Simulation summary

[LDA] Mg5Ni3O8 [R-3m], spins 120° order: magnetic moment = 0.00 Bohr magnetons per atom
[PBEsol] LaCoGe [P4/nmm], -1.5% biaxial strain in the (001) plane: magnetic moment = 0.10 Bohr magnetons per atom
[mBEEF] tetragonal FeRuPt4Ni4 [P4mm, tetragonal], +1.5% biaxial strain in the (110) plane: magnetic moment = 0.76 Bohr magnetons per atom
[HSE06] tetragonal CrSn3 [I4/mmm, tetragonal]: magnetic moment = 1.08 Bohr magnetons per atom
[PBEsol] trigonal KNiAu3C6N6 [P312, trigonal]: magnetic moment = 0.12 Bohr magnetons per atom
[PBEsol] orthorhombic NdCN2F [Cmcm, orthorhombic]: magnetic moment = 0.60 Bohr magnetons per atom
[r²SCAN] orthorhombic ScMn2B6 [Immm, orthorhombic], on the lattice of YMn2B6: magnetic moment = 0.40 Bohr magnetons per atom
[r²SCAN] trigonal Co6PtGe4 [P3m1, trigonal], -1.5% biaxial strain in the (0001) plane: magnetic moment = 0.60 Bohr magnetons per atom
[LDA] trigonal Mn3ZnSeTe3 [P3m1, trigonal], on the lattice of Cd3ZnSeTe3: magnetic moment = 1.86 Bohr magnetons per atom
[optB88-vdW] cubic MgCoIrSn [F-43m, cubic], on the lattice of MgRuIrSn: magnetic moment = 0.12 Bohr magnetons per atom
[PBEsol] monoclinic Fe5Ge2 [C2/m, monoclinic], spins ferromagnetic: magnetic moment = 1.52 Bohr magnetons per atom
[LDA (VWN)] hexagonal DySH [P-6m2, hexagonal]: magnetic moment = 1.66 Bohr magnetons per atom